Calculated properties

ordered AlP₀.₈₇₅Sb₀.₁₂₅ (Cm, #8) by DFT-PBE => average volume per atom 22 Å3/atom
ordered W₀.₅Mo₀.₅Si₂ (P4/mmm, #123) by PET-OMAD-S (machine-learned potential) => average volume per atom 13 Å3/atom